Calculated properties

- KAgMoBr6 [C2/c]: r2SCAN+U+rVV10 Br 4p orbital occupancy per atom 5.4, centre of gravity of the occupied Br 4p states with respect to the top of the valence band -1.97 eV
- Hf6NbIr5 [Cmmm]: r2SCAN Hf 5d orbital occupancy per atom 2.9, DOS-weighted average of E − EF over occupied Hf 5d states -3.23 eV, Nb 4d orbital occupancy per atom 4.7, DOS-weighted average of E − EF over occupied Nb 4d states -1.51 eV, Ir 5d orbital occupancy per atom 7.9, DOS-weighted average of E − EF over occupied Ir 5d states -3.58 eV